Calculated properties

PET-MAD-S 1.6 (machine-learned potential) gives orthorhombic NaScHf₂O₆ (#25) a volume per atom of 13.6 Å³ per atom.